compound	symmetry	case	method	result
CoNiCu3Al5	P4mm	-	DFT (PBEsol)	electronic density of states near the Fermi level (within about 0.4 eV) 0.277 states/eV per atom; spin polarization near EF -5.59 %; maximum atom-resolved spin moment 0.502 μB
LiMoOsAl	F-43m	Cd incorporated on the Al sublattice, 1/8 substitution	DFT (r2SCAN)	electronic density of states near the Fermi level (within about 0.4 eV) 0.308 states/eV per atom
Nb2AlC MAX phase	P63/mmc	-	optB88-vdW	electronic density of states near the Fermi level (within about 0.4 eV) 0.371 states/eV per atom
Ir2PdZn4	I4/mmm	neutral vacant Pd site, simulation box of 28 atoms	DFT (PBEsol)	electronic density of states near the Fermi level (within about 0.4 eV) 0.300 states/eV per atom
Fe9Co2Pt	P4/mmm	neutral vacant Fe site (next to 4 Co and 10 Fe), simulation box of 24 atoms	hybrid DFT (HSE06)	electronic density of states near the Fermi level (within about 0.4 eV) 0.311 states/eV per atom; spin polarization near EF -34.86 %; net spin magnetic moment per cell 58.52 μB; maximum atom-resolved spin moment 3.291 μB
spinel Mg2VO4	-	Mn incorporated on the Mg sublattice, 1/8 substitution	DFT (PBEsol)	electronic density of states near the Fermi level (within about 0.4 eV) 0.372 states/eV per atom; spin polarization near EF 86.78 %; net spin magnetic moment per cell 9 μB; maximum atom-resolved spin moment 3.837 μB
Cr12PdRh3	Fm-3	-	revTPSS	electronic density of states near the Fermi level (within about 0.4 eV) 1.375 states/eV per atom
Zr6In4AlGa	I4/mmm	-	DFT (LDA)	electronic density of states near the Fermi level (within about 0.4 eV) 0.713 states/eV per atom
Zr5Ge3	P6_3/mcm	Sn incorporated on the Ge sublattice, 1/12 substitution	DFT (r2SCAN)	electronic density of states near the Fermi level (within about 0.4 eV) 0.505 states/eV per atom
Ti2WCo	Cmmm	-	DFT (PBEsol)	electronic density of states near the Fermi level (within about 0.4 eV) 0.896 states/eV per atom; modulus of rigidity (Hill average) 68.16 GPa; polycrystalline Young's modulus (Hill) 183.4 GPa; maximum atom-resolved spin moment 0.000 μB; Poisson's ratio from the Hill-averaged bulk and shear moduli 0.346; longitudinal sound velocity vl (polycrystalline) 5.391 km s⁻¹
Ti2FeAl3	P6_3/mmc	Mn incorporated on the Fe sublattice, doped with 16.7% manganese	DFT (PBEsol)	electronic density of states near the Fermi level (within about 0.4 eV) 0.993 states/eV per atom
Ag7Cu3	R-3m	neutral vacant Cu site (12-fold site), simulation box of 40 atoms	DFT (PBEsol)	electronic density of states near the Fermi level (within about 0.4 eV) 0.282 states/eV per atom
Sc4InGeC2	P-6m2	-	LDA+SOC	electronic density of states near the Fermi level (within about 0.4 eV) 0.461 states/eV per atom
Ni3CuO	Pm-3m	neutral Ni-on-Cu antisite, 40-atom cell	AM05	electronic density of states near the Fermi level (within about 0.4 eV) 1.201 states/eV per atom; spin polarization near EF -13.76 %; maximum atom-resolved spin moment 0.614 μB
Pt3In8Ga	Pm-3m	-	DFT (r2SCAN)	electronic density of states near the Fermi level (within about 0.4 eV) 0.321 states/eV per atom
HfScZnAl3	R3m	-	hybrid DFT (HSE06)	electronic density of states near the Fermi level (within about 0.4 eV) 0.463 states/eV per atom